Simulation summary

When the close-packed B-type step (triangular microfacet) on the (111) surface of Ni (Fm-3m, No. 225) (non-reconstructed (553) vicinal slab, 1 ML step height, 9.2 Å terrace width) is calculated with RPBE on rescaled PBEsol geometries (remark: such dipoles came out smaller than the few measured ones), the step dipole moment per period (positive if it lowers the work function) is 0.151 D. When the [-12-10] step (for a miscut toward (0001)) on the (10-11) surface of Co (P63/mmc, No. 194) (vicinal surface: (20-23), unreconstructed, step height: one layer, terrace width: 10.0 Å, terrace termination: short d_12, edge termination: lowest PBEsol energy, min. CN: 7 (Co)) is calculated with r2SCAN+rVV10 on rescaled PBEsol geometries (remark: such dipoles came out smaller than the few measured ones), the step dipole moment per period (positive if it lowers the work function) is 0.092 D. We ran LDA on rescaled PBEsol geometries on the [010] step on the (100) surface of Pt (Fm-3m, No. 225) (non-reconstructed (401) vicinal slab, 1 ML step height, 7.8 Å terrace width) (remark: such dipoles came out smaller than the few measured ones) and found that its step dipole moment per period (positive if it lowers the work function) is 0.136 D. We ran DFT (PBEsol) on the open step along [11-2] on the N-ended (111) surface of TiN (Fm-3m) (unreconstructed, one layer high, from the vicinal (243) surface with terraces 8.9 Å wide, lowest-energy edge termination in PBEsol at midway chemical potentials, whose least coordinated atom is N with 3 neighbours, with 1 fewer N atom per period than the crystal and its terraces would have) (remark: such dipoles came out smaller than the few measured ones) and found that its step dipole moment per period (positive if it lowers the work function) is 2.465 D. We ran DFT (PBEsol) on the [010] step on the (100) surface of W (Im-3m, No. 229) (non-reconstructed (901) vicinal slab, 1 ML step height, 14.2 Å terrace width) (remark: rough, as it depends on the slab's thickness; such dipoles came out smaller than the few measured ones) and found that its step dipole moment per period (positive if it lowers the work function) is 0.041 D.